First-principles data

Q: What does PBEsol ΔSCF on r2SCAN+rVV10 geometries give for a surface O atom (bonded to H and Hf, and to Al of the adsorbate; level with the adsorbate-free surface's top heavy atom) beside intact adsorbed Al(NMe2)3 on a-HfO$_2$ (6.7 OH/nm²) (adsorbed at an areal density of 0.84/nm²) (remark: its lab check passed, but had no case like this; one small patch, and a learned potential made the glass; at best metastable, as a reacted form is lower)?
A: The core-level O 1s binding energy (from the vacuum level of the adsorbate-free surface, calibrated to one measured line) is 537.35 eV and the core-level O 1s binding-energy shift (relative to the substrate's own line) is 2.84 eV.

Task: estimate the PBEsol result for (Si, C)-codoped zb-AlN (Si on 4.17% of cation sites, C on 4.17% of anion sites) (zero stress, one Al$_{46}$Si$_2$C$_2$N$_{46}$ special quasirandom structure (SQS)) (remark: not checked against measurements).
Answer: lattice constant a 4.377 Å

Task: estimate the LAK on r2SCAN geometries result for an O atom (bonded to 1 In and 2 Ga; 3.78 Å from the defect) at interstitial H (charge +1; as a hydroxyl; nearest metals Ga at 2.4 Å, Ga at 2.4 Å, Ga at 3.0 Å, Ga at 3.1 Å and In at 3.4 Å) in amorphous ternary oxide containing indium and gallium in a mole ratio of 1 to 2 (remark: such values missed their lab check; a learned potential made the glass).
Answer: quadrupole coupling C_Q of ¹⁷O 5.73 MHz

Task: estimate the rev-vdW-DF2 result for the reaction Hf(CH3)(NH3)Cp2* → Hf(CH3)(NH2)Cp2* + H* on Hf/N-terminated HfN(100) (remark: this method missed its lab check).
Answer: activation barrier from the adsorbed reactant 0.53 eV

Q: What does RPBE//rev-vdW-DF2 give for SiH$_4$ adsorbed on Ir(211) with an F precoverage of 14.6 nm⁻² (slab area 1.09 × 10⁻¹⁴ cm² per cell) (remark: the same calculation in rev-vdW-DF2 missed its lab check on clean surfaces; the layer rearranges into a lower form than its reference; it may split as it lands)?
A: The adsorption energy (negative if bound) is 0.22 eV.

Task: estimate the TASK on r2SCAN geometries result for zinc-doped silicon (Fd-3m) with a substitutional dopant concentration of 7.7×10²⁰ cm⁻³ (1.56 at.%) (neutral dopants in a periodic supercell, undoped r2SCAN lattice parameters, without SOC) (remark: not checked against measurements).
Answer: dopant scattering potential for holes (rms matrix element times cell volume, between states 0.58 Å⁻¹ apart and 0.29 eV from the band edge) 180 eV Å³

Q: What does RPBE give for a single nickel atom on the (111) face of gold (remark: the same calculation in r2SCAN+rVV10 missed its lab check on metal adatoms)?
A: The adsorption energy from the free atom (negative if bound) is -2.512 eV.

Task: estimate the G0W0@ωB97X-D3(BJ)//ωB97X-D3(BJ) result for gaseous Ga(O2CH)3 (name: tris(formato)gallium) (remark: not checked against measurements).
Answer: binding energy of occupied level 2 (counted from the highest, with levels of like energy grouped) 12.2 eV, binding energy of occupied level 3 (counted from the highest, with levels of like energy grouped) 12.5 eV, binding energy of occupied level 4 (counted from the highest, with levels of like energy grouped) 12.8 eV, binding energy of occupied level 5 (counted from the highest, with levels of like energy grouped) 15.3 eV, binding energy of occupied level 6 (counted from the highest, with levels of like energy grouped) 15.6 eV and binding energy of occupied level 7 (counted from the highest, with levels of like energy grouped) 16.1 eV